Calculated properties

PBE gives SnSi5C4Ge2 in P3m1 (+2.4% uniaxial strain along [1-100], other dimensions held) (remark: doubtful) an energy relative to the unstrained cell of 4.333 meV/atom. PET-OMat-S (machine-learned potential) gives PtCo3SnS2 in R-3m (+1.6% uniaxial strain along [0001]) an energy relative to the unstrained cell of 1.757 meV/atom and a uniaxial stress, positive in tension of 2.356 GPa. PBE predicts that GaAlSb2 in P3m1 (-1.5% biaxial strain in the (11-20) plane) has an energy relative to the unstrained cell of 4.466 meV/atom and a mean in-plane stress, positive in tension of -1.553 GPa. PET-MAD-S 1.6 (machine-learned potential) predicts that GaAlN2 in R-3m (-2% biaxial strain in the (0001) plane) has an energy relative to the unstrained cell of 15.44 meV/atom and a mean in-plane stress, positive in tension of -14.57 GPa. PBE predicts that MoPb2 in P6422 (-1.5% uniaxial strain along [1-100]) has an energy relative to the unstrained cell of 1.484 meV/atom and a uniaxial stress, positive in tension of -1.468 GPa. r2SCAN gives hexagonal cadmium selenide (+1.6% biaxial strain in the (11-20) plane) an energy relative to the unstrained cell of 3.270 meV/atom and a mean in-plane stress, positive in tension of 1.147 GPa. PBE gives GeSc2Se2Te2 in I-4m2 (+1.6% biaxial strain in the (001) plane) an energy relative to the unstrained cell of 5.227 meV/atom and a mean in-plane stress, positive in tension of 2.069 GPa. PET-MAD-S 1.6 (machine-learned potential) predicts that Ga4Al2P5As in Cm (+2% biaxial strain in the (001) plane, other dimensions held) has an energy relative to the unstrained cell of 9.012 meV/atom and a mean in-plane stress, positive in tension of 3.360 GPa. PBEsol predicts that Li2H6SeSO10 in P1 (+0.8% biaxial strain in the (010) plane) has an energy relative to the unstrained cell of 0.188 meV/atom and a mean in-plane stress, positive in tension of 0.431 GPa. PET-MAD-S 1.6+D3(BJ) (machine-learned potential) predicts that Cd2SeTe in R3m (-2% biaxial strain in the (0001) plane) has an energy relative to the unstrained cell of 6.033 meV/atom and a mean in-plane stress, positive in tension of -1.556 GPa. PET-MAD-S 1.6 (machine-learned potential) gives LiLaSb2 in P4/nmm (-2.25% biaxial strain in the (001) plane, other dimensions held) an energy relative to the unstrained cell of 11.61 meV/atom and a mean in-plane stress, positive in tension of -3.253 GPa. MACE-MPA-0 (machine-learned potential) gives NbNiAl2 in I-4m2 (+1.5% biaxial strain in the (001) plane) an energy relative to the unstrained cell of 4.884 meV/atom and a mean in-plane stress, positive in tension of 3.377 GPa. PBEsol predicts that Sc2GaAlO6 in P-6m2 (-2.4% uniaxial strain along [11-20]) has an energy relative to the unstrained cell of 4.616 meV/atom and a uniaxial stress, positive in tension of -5.626 GPa. PBEsol gives Cd4SSe2Te in Pmm2 (+1% uniaxial strain along [010]) an energy relative to the unstrained cell of 0.340 meV/atom and a uniaxial stress, positive in tension of 0.436 GPa. PBE gives ZB gallium arsenide (+1.5% biaxial strain in the (001) plane) an energy relative to the unstrained cell of 3.290 meV/atom and a mean in-plane stress, positive in tension of 1.443 GPa. PBE gives Hf3Sn3N8 in R-3m (-2% biaxial strain in the (11-20) plane) an energy relative to the unstrained cell of 12.76 meV/atom and a mean in-plane stress, positive in tension of -7.660 GPa. SevenNet-l3i5 (machine-learned potential) gives FeTaS4 in Cmmm (+1% biaxial strain in the (001) plane, other dimensions held) an energy relative to the unstrained cell of 2.455 meV/atom and a mean in-plane stress, positive in tension of 2.120 GPa. PET-OMAD-S+D3(BJ) (machine-learned potential) gives CuGaPCl in I212121 (+2% biaxial strain in the (100) plane, other dimensions held) an energy relative to the unstrained cell of 5.781 meV/atom and a mean in-plane stress, positive in tension of 2.242 GPa. PET-OMAD-S (machine-learned potential) predicts that Ti2PBr in P-6m2 (+1% biaxial strain in the (0001) plane) has an energy relative to the unstrained cell of 1.046 meV/atom and a mean in-plane stress, positive in tension of 0.977 GPa. PBEsol+D3(BJ)-ATM predicts that WMoS2Se2 in P-6m2 (+0.5% biaxial strain in the (0001) plane) has an energy relative to the unstrained cell of 0.771 meV/atom and a mean in-plane stress, positive in tension of 1.377 GPa. PBE gives KInClBr in P4mm (+2% biaxial strain in the (100) plane, other dimensions held) an energy relative to the unstrained cell of 4.112 meV/atom and a mean in-plane stress, positive in tension of 1.036 GPa. GFN1-xTB (tight binding) predicts that GeSi3 in R3m (+3% biaxial strain in the (0001) plane) has an energy relative to the unstrained cell of 19.87 meV/atom and a mean in-plane stress, positive in tension of 4.396 GPa. rigid-ion Morse (force field) predicts that magnesium oxide (MgO) in P42/mnm (-2% uniaxial strain along [001]) has an energy relative to the unstrained cell of 1.251 meV/atom and a uniaxial stress, positive in tension of -1.611 GPa. PET-OMat-S (machine-learned potential) predicts that TiSiO4 in I-4 (-0.5% biaxial strain in the (110) plane) has an energy relative to the unstrained cell of 0.278 meV/atom and a mean in-plane stress, positive in tension of -0.420 GPa.